Simulation summary

Task: estimate the HSE06 result for the (100) face of Ruddlesden-Popper Zn2K3F7 (top layer Zn2K3F7, then Zn2K3F7, from the bulk band edges).
Answer: electron affinity χ 0.90 eV

Task: estimate the HSE06 result for the (001) face of Bi2Sr2Ba2O (space group No. 139) (top layer Ba, then Bi, from the bulk band edges).
Answer: electron affinity χ 2.30 eV

Q: What does HSE06 give for the (001) face of ordered Cd0.25Zn0.75Se (space group No. 38) (top layer half a plane of CdZn, then Se, from the bulk band edges)?
A: The electron affinity χ is 3.65 eV.

Task: estimate the HSE06 result for the (001) face of ordered BaTe0.2Se0.8 (space group No. 71) (top layer half a plane of BaTe, then Se, from the bulk band edges).
Answer: electron affinity χ 2.68 eV

Q: What does HSE06 give for the (001) face of sodium tellurite (space group No. 14) (top layer O (out of NaO2), then Te (out of TeO), O (out of TeO), NaO (out of NaO2), Na, Na, NaO2, TeO, TeO, NaO2 and Na, from the bulk band edges)?
A: The electron affinity χ is 1.70 eV.

Task: estimate the r²SCAN+rVV10 result for the (001) face of GaSbS3 (space group No. 62) (top layer S, then Sb, from the bulk band edges).
Answer: electron affinity χ 4.20 eV

Task: estimate the HSE06 result for the (110) face of TiRb3F7 (space group No. 127) (top layer half a plane of Rb2F2, then Rb, from the bulk band edges).
Answer: electron affinity χ 1.89 eV

Task: estimate the r²SCAN+U result for the (10-10) face of VCa2O3 (space group No. 164) (top layer CaO, then VO, from the bulk band edges).
Answer: electron affinity χ 1.31 eV

Q: What does HSE06 give for the (010) surface of HgZn2Se3 (space group Cc) (ending in HgZnSe over Se, from the bulk band edges)?
A: The electron affinity χ is 4.71 eV.

Q: What does HSE06 give for the (10-10) face of ferric selenite (space group No. 176) (top layer O, then Se and 2 O, from the bulk band edges)?
A: The electron affinity χ is 4.76 eV.

Task: estimate the r²SCAN result for the (10-11) face of VCu3TeS3 (space group No. 160) (top layer half a plane of Cu, then 2 S, from the bulk band edges).
Answer: electron affinity χ 3.54 eV

Q: What does r²SCAN+rVV10 give for the (10-11) surface of KErTe2 (space group R-3m) (ending in half a plane of K over Te, from the bulk band edges) (remark: 4f levels left out)?
A: The electron affinity χ is 2.80 eV.